Pb8S5SeTe2 (space group P2/m), +4.5% uniaxial strain along [001] / SOGGA11 / strain-induced change in total energy 6.913 meV per atom / axial stress under uniaxial loading (tensile positive) 1.957 GPa